At the r2SCAN+rVV10 level, C6H6CuN2O4 (space group C2/c) (remark: without LO-TO splitting) shows a highest-frequency Γ mode without LO–TO splitting of 3226 cm⁻¹.
At the r2SCAN level, Cu3CrSe4 (space group P-43m) (at a temperature of 300 K) shows a cubic anharmonic force as a percentage of the harmonic force at classical thermal displacements of 23, a percentage of the inverse lifetime of heat-carrying phonons due to four-phonon collisions of 13 and a wave-like tunneling share of κ_L in percent of 2.
At the r2SCAN+rVV10 level, BaLa2S4 (space group I-42d) (at a temperature of 300 K) shows a cubic anharmonic force as a percentage of the harmonic force at classical thermal displacements of 15, a percentage of the inverse lifetime of heat-carrying phonons due to four-phonon collisions of 4 and a wave-like tunneling share of κ_L in percent of 10.
According to r2SCAN+U, Ca3Mn2Si3O12 (space group I4_1/a) (at a temperature of 600 K) has a lattice thermal conductivity along the a axis of 2.2 W/(m K), a κ_L,b of 2.2 W/(m K) and a κ_L along c of 2.1 W/(m K).
At the r2SCAN level, NiFeSe4 (space group P2_1/c) (at a temperature of 600 K) shows a κ_L along a in a single 100 nm grain of 4.2 W/(m K), a single-grain lattice thermal conductivity κ_l (b axis, 100 nm grain) of 4.5 W/(m K) and a grain-interior phonon thermal conductivity parallel to c at 100 nm grain size of 4.5 W/(m K).
According to r2SCAN, Ta3Sb(PO4)6 (space group R3) has a maximum clamped-film piezoelectric constant e_31,f of 0.61 C/m2 and a maximum thin-film energy harvesting figure of merit of 3.3 GPa.
According to r2SCAN+rVV10 and r2SCAN, Sr3AlAs3 (space group Cmce) has an effective longitudinal optical phonon frequency of 24 meV.
According to r2SCAN+rVV10, BiTeSe (space group C2/m) has an rms displacement of Se along the a axis at 298 K of 0.132 Å, an rms vibrational amplitude of Se in the b direction at 298 K of 0.120 Å and a √⟨u_c²⟩ of Se at 298 K of 0.131 Å.
At the r2SCAN level, La2Fe2O3S2 (space group I4/mmm) shows an average second-order on-site IFC of La atoms of 186 N/m, an average second-order on-site IFC of Fe atoms of 100 N/m, an average second-order on-site IFC of O atoms of 143 N/m and an average second-order on-site IFC of S atoms of 87 N/m.
At the HSE06+SOC level, conduction-band electrons in RbAu3Se2 (space group P-3m1) shows a peak thermoelectric power factor per relaxation time at 300 K for a thermopower magnitude of 100 μV/K or more of 4.1 ×10¹⁰ W/(m K² s) and a peak thermoelectric power factor per relaxation time at 600 K for a thermopower magnitude of 100 μV/K or more of 20 ×10¹⁰ W/(m K² s).
According to r2SCAN+rVV10, In2Te3 (space group Imm2) has a F_vib(50 K) of 17 meV per atom, a F_vib(100 K) of 8 meV per atom, a F_vib(200 K) of -24 meV per atom, a F_vib(298 K) of -68 meV per atom, a F_vib(600 K) of -246 meV per atom and a F_vib(1000 K) of -543 meV per atom.
At the HSE06+SOC level, conduction-band electrons in Ag6CrSiO8 (space group I4_1/amd) shows a (PF/τ)_max (300 K) of 3.1 ×10¹⁰ W/(m K² s), a (PF/τ)_max (600 K) of 8.4 ×10¹⁰ W/(m K² s) and a (PF/τ)_max (900 K) of 16 ×10¹⁰ W/(m K² s).